crystal & space group & case & method & result \\
\hline
orthorhombic platinum monosilicide & Pnma, orthorhombic & (100) facet, 8.4 Å film & PET-OMAD-S (machine-learned potential) & surface energy 1.65 J/m² \\
monoclinic ordered NbAs1.5P0.5 & Cm, monoclinic & (010) facet, 8.3 Å film & r2SCAN & mean distance to the nearest neighbour 2.530 Å; distance between the film's outermost nuclei 6.995 Å; shortest distance between two atoms 2.421 Å \\